DFT results

PrRh2Si2(100) in I4/mmm, No. 139, 6.1-Å-thick slab by PBEsol+U+SOC → D(E) averaged from about 0.2 eV below to about 0.2 eV above E_F 0.661 states/eV per atom, maximum local spin moment 1.932 μB, maximum absolute local orbital moment 0.915 μB
TiIrCo4 in F-43m, No. 216 by DFT (PBEsol) → D(E) averaged from about 0.4 eV below to about 0.4 eV above E_F 1.273 states/eV per atom, DOS spin polarization near E_F -51.57 %, maximum local spin moment 1.446 μB
CaPdBi(110) in F-43m, No. 216, 11.8-Å-thick slab by HSE06 hybrid DFT (remark: doubtful: it includes the strain energy of another functional's geometry) → surface formation energy 0.7 J/m²
Ti3NiS6 in R-3, No. 148 by r2SCAN+rVV10 → D(E) averaged from about 0.2 eV below to about 0.2 eV above E_F 0.347 states/eV per atom